Simulation summary

[r2SCAN meta-GGA] TaNi2Ir [Cmcm]: principal EFG component V_zz at the Ir site = 12.8 ×10²¹ V/m², quadrupole asymmetry parameter for iridium = 0.85, magnitude of the Ir quadrupole coupling constant = 253 MHz, highest zero-field quadrupole resonance frequency of the Ir nuclei = 141 MHz
[r2SCAN+rVV10] Ba2AuPaS5 [Cmc2_1]: principal EFG component V_zz at the Au site = 33.8 ×10²¹ V/m², quadrupole asymmetry parameter for gold = 0.60, magnitude of the Au quadrupole coupling constant = 447 MHz, highest zero-field quadrupole resonance frequency of the Au nuclei = 236 MHz